Hf5N2 (space group C2/c, no. 15)
functional: DFT-r2SCAN
V/N: 16.5 A^3/atom

CuAg2SbSe4 (space group I-42m, no. 121)
functional: DFT-r2SCAN
G-modulus: 15 GPa
Young's modulus: 41 GPa

Al4CdAs4S (space group R3m, no. 160)
functional: DFT-r2SCAN
incompressibility: 73 GPa

MoAl2O6 (space group P4_2/mnm, no. 136)
functional: DFT-r2SCAN
density ρ: 4.73 g cm⁻³
energy above the lowest-energy combination of other phases: 60 meV/atom
cohesive energy (E_coh): 6.03 eV atom⁻¹

Ca4Sr8Ba (space group I4/m, no. 87)
functional: DFT-PBEsol
computed band gap: 0.00 eV

Na2SrCl4 (space group Cmcm)
functional: DFT-r2SCAN
computed band gap: 5.71 eV

ZrSnO4 (space group Cmmm)
functional: DFT-r2SCAN
density ρ: 6.06 g cm⁻³
energy above the lowest-energy combination of other phases: 41 meV/atom
cohesive energy (E_coh): 6.15 eV atom⁻¹

Ti3Mn2Rh (space group P4/mmm)
functional: DFT-r2SCAN
net magnetic moment μ: 0.11 Bohr magnetons per atom

pyrochlore Ru2Gd2O7
functional: DFT-r2SCAN
remark: the magnetic order is undecided
net magnetic moment μ: 0.00 Bohr magnetons per atom

TiZrN (space group Pmmn, no. 59)
functional: DFT-r2SCAN
computed band gap: 0.00 eV

Ta5Sr3O15 (space group P4/mbm, no. 127)
functional: DFT-r2SCAN
signed spin polarisation of the current (majority +, minority −): 0.00 %
ħω_p (minimum over directions): 1.22 eV
ħω_p (largest principal component): 3.42 eV
ρλ product: 49.3 10⁻¹⁶ Ω m²
best-axis resistivity scaling figure of merit ρ0 × λ: 21.8 10⁻¹⁶ Ω m²
worst-axis ρλ product: 134.0 10⁻¹⁶ Ω m²

AgGe2Te3 (space group P-1, no. 2)
functional: r²SCAN+rVV10
V/N: 29.6 A^3/atom

BeCaTe2 (space group I-42d, no. 122), (110) face
functional: DFT-r2SCAN
E_surf: 0.28 J m⁻²

Ti2Tb2O5S2 (space group I4/mmm, no. 139)
functional: r²SCAN+rVV10
G-modulus: 69 GPa
Young's modulus: 180 GPa

ScCuS2 (space group P3m1, no. 156)
functional: r²SCANh, of the electrons alone, at long wavelengths
Δn: 0.018
index of refraction: 2.851

NaKSe (space group Pnma, no. 62)
functional: vdW-DF-cx
density ρ: 2.78 g cm⁻³
energy above the lowest-energy combination of other phases: -41 meV/atom